Simulation summary

compound & space group & case & functional & remark & result \\
\hline
titanium silicon carbide & P6_3/mmc & interstitial oxygen (O_i) diffusion, O on the C site with that atom kicked out in the ground state, at the highest saddle point for 3D diffusion, where O has 1 C and 4 Ti neighbors & r2SCAN & - & d_min(O-C) 1.69 Å; d_min(O-Ti) 1.90 Å; O offset from the nearest ideal C position 1.55 Å; O jump distance 1.47 Å \\
N2O* → N2* + O* on acac-precovered Ir(111) (3.1 acac/nm²) & - & 1.61 nm² cell, acac: acetylacetonate & optB88-vdW//rev-vdW-DF2 & the same calculation in rev-vdW-DF2 missed its lab check on clean surfaces' barriers; the layer rearranges into a lower form than its reference; the layer has a lower arrangement that the search missed; the search may have missed a lower arrangement of the layer & reverse E_a relative to isolated adsorbed products 1.66 eV \\
MoC & P-6m2 & Y on Mo's site, rich limits set by the pure elements or spontaneous vacancies, ignoring other compounds & PBEsol on r2SCAN geometries & not checked against measurements & heat of solution of bulk yttrium at the Mo-rich limit 3.52 eV; heat of solution of bulk yttrium at the C-rich limit 3.07 eV \\
trimolybdenum silicide & Pm-3n & beryllium replacing molybdenum (Be_Mo) & RPBE on r2SCAN geometries & not checked against measurements & heat of solution of beryllium (references: bulk Be and bulk Mo) 1.35 eV \\
five-coordinate site of α-AlF3(01-12) & - & ligand transfer F* + BCl3 → Cl* + BFCl2, which hands Cl to a top Al atom (originally bonded to 5 F; already with 1 Cl in place of as many F), 1.92 nm² surface cell & rev-vdW-DF2//r2SCAN+rVV10 & not checked against measurements; other bonds change too; the ligand ends on another atom & reaction energy at infinite separation of both reactants and products -0.21 eV \\
Ta(NtBu)(NEt2)3 adsorbed on fluorinated bixbyite In2O3(111), with 3.4 bridging F per nm² & - & intact molecule, surface coverage 0.56 nm^-2 & rev-vdW-DF2//r2SCAN+rVV10 & not checked against measurements; a bond of the surface opens & adsorbate binding energy E_b (more negative = stronger binding) -1.16 eV \\
the reaction CH3OH* → CH3O* + H* on Mo(321) precovered with 6.3 I per nm² & - & 1.11 nm² cell & rev-vdW-DF2 & this method missed its lab check on clean surfaces' barriers; the layer rearranges into a higher form than its reference, and a lower one may exist & transition-state energy relative to the adsorbed reactant 0.39 eV; reverse E_a relative to isolated adsorbed products 1.64 eV; change in apparent activation energy relative to the clean surface, both measured from the gas phase 0.43 eV \\
non-crystalline GeSe2 & - & one N2 molecule, at the migration bottleneck of one glass model, centred 2.02 Å from the nearest atom before gas insertion, tightest contact 3.01 Å from guest N to host Se & r2SCAN+rVV10 & not checked against measurements; a learned potential made the glass & activation energy for permeation, from the gas phase to the top of the easiest path through the glass 0.67 eV; diffusion activation energy E_D (maximum along the most favourable pathway through the glass, measured from the most stable site) 0.82 eV; change in the permeation barrier due to zero-point motion 0.03 eV \\
amorphous indium gallium zinc oxide with an atomic ratio of In:Ga:Zn = 1:1:2 & - & O atom (bonded to 2 In and 1 Zn; 3.49 Å from the defect) at interstitial H (charge +1; as a hydroxyl; nearest metals Ga at 2.5 Å, In at 2.6 Å, In at 2.7 Å, Ga at 2.9 Å and Zn at 3.0 Å) & HSE06 on r2SCAN geometries & such values missed their lab check; a learned potential made the glass & ¹⁷O quadrupole coupling constant (C_Q) 5.84 MHz \\
silver & Fm-3m & under uniaxial tension along [211], all other stress components relaxed & RPBE & the same calculation in r2SCAN missed its lab check; in r2SCAN an instability sets in before the peak & theoretical tensile strength, taken at the first true-stress peak 5.40 GPa \\
Al substituting for Ru at the Σ5 (310)[001] symmetric tilt grain boundary in CsCl-type RuAl & - & 1.18 solute atoms per nm² & PBEsol & not checked against measurements & most-stable-site segregation energy, bulk RuAl same-site reference, negative when bound -1.07 eV \\
layered hexagonal ZnO (layers constrained to be planar) doped with 4.17% Li on the cation sublattice and charge-compensated by 2.08% vacancies on the O sublattice & - & stress-free, Zn46Li2O47 SQS supercell, one configuration & r2SCAN & not checked against measurements & relative energy (wurtzite phase = 0) 98.1 meV per formula unit \\